NaAgClBr [R3m] by PET-OMAD-S (machine-learned potential) → heat of formation -1.06 eV per atom
HfSSe [P2₁/m] by rev-vdW-DF2 (remark: doubtful: it includes the strain energy of another functional's geometry) → heat of formation -1.59 eV per atom
Si₂Ta [I4/mmm], (001) facet, 12.3 Å slab by BLYP → D(E_F) 0.345 states/eV per atom
AlO₃Sc [R3̄c] by r2SCAN meta-GGA → heat of formation -3.48 eV per atom
MoO₈V₂, Sn_V (site 2 of 2) in a sheet, 1 out of 6 by DFT (PBE) (remark: doubtful) → electron affinity 7.85 eV
BaS₂Sn, (010)-oriented slab, ~12 Å thick, outermost Ba replaced by Sr by HSE06@PBE → computed band gap 2.37 eV
AlGaInP₃ [Cm], (010) facet, 3.9 Å slab by DFT (PBEsol) → ionisation energy 5.68 eV
ordered GeS₀.₅Se₀.₅ [Pm] by rev-vdW-DF2 → average layer spacing d_avg 5.420 Å